Calculated properties

HSE gives Cs2MoOCl5 (I4mm, No. 107) (remark: without LO-TO splitting) a highest-frequency Γ mode without LO–TO splitting of 1015 cm-1. GGA-PBEsol predicts that Ag2ZnGeS3Te (Cm, No. 8) (on the lattice of Ag2ZnSnS3Te) (remark: without LO-TO splitting) has a highest-frequency Γ mode without LO–TO splitting of 323 cm-1. GGA-PBEsol gives TaMnIrNi (Pmmm, No. 47) (remark: without LO-TO splitting) a highest-frequency Γ mode without LO–TO splitting of 256 cm-1. r2SCAN+D3(BJ) gives Ti2SnS5Se (P3m1, No. 156) (on the lattice of Hf2SnS5Se) (remark: without LO-TO splitting) a highest-frequency Γ mode without LO–TO splitting of 356 cm-1. HISS gives CaNiSn (P4/nmm) (remark: without LO-TO splitting) a highest-frequency Γ mode without LO–TO splitting of 203 cm-1. PET-OMat-S (machine-learned potential) gives MgIr3 (Imm2, No. 44) (-0.75% biaxial strain in the (001) plane) (remark: without LO-TO splitting) a highest-frequency Γ mode without LO–TO splitting of 343 cm-1. GGA-PBEsol predicts that AgCuSb (F-43m, No. 216) (remark: without LO-TO splitting) has a highest-frequency Γ mode without LO–TO splitting of 173 cm-1. PET-OMat-S (machine-learned potential) predicts that BaAlAu2Ga (I-4m2, No. 119) (remark: without LO-TO splitting) has a highest-frequency Γ mode without LO–TO splitting of 215 cm-1. r²SCAN gives Pb5S4Se (I4/mmm) (remark: without LO-TO splitting) a highest-frequency Γ mode without LO–TO splitting of 223 cm-1. GGA-PBEsol predicts that HfZr3Pd2 (P4mm, No. 99) (remark: without LO-TO splitting) has a highest-frequency Γ mode without LO–TO splitting of 225 cm-1. PET-OMat-S (machine-learned potential) predicts that V2TaSn (Cmcm) (-0.75% biaxial strain in the (001) plane) (remark: without LO-TO splitting) has a highest-frequency Γ mode without LO–TO splitting of 281 cm-1. PET-OMat-S (machine-learned potential) predicts that AlB3NAs3 (Pm, No. 6) (remark: without LO-TO splitting) has a highest-frequency Γ mode without LO–TO splitting of 935 cm-1. DFT-LDA predicts that AgCuAl4 (P4/mmm, No. 123) (remark: without LO-TO splitting) has a highest-frequency Γ mode without LO–TO splitting of 317 cm-1. SevenNet-l3i5 (machine-learned potential) predicts that TaPtCu4 (F-43m) (remark: without LO-TO splitting) has a highest-frequency Γ mode without LO–TO splitting of 350 cm-1. r²SCAN predicts that Mg2BN2Cl (C2/c, No. 15) (remark: without LO-TO splitting) has a highest-frequency Γ mode without LO–TO splitting of 1765 cm-1. r²SCAN gives Mg2HgZn2S5 (I-4m2) (at 1.5 GPa) (remark: without LO-TO splitting) a highest-frequency Γ mode without LO–TO splitting of 404 cm-1.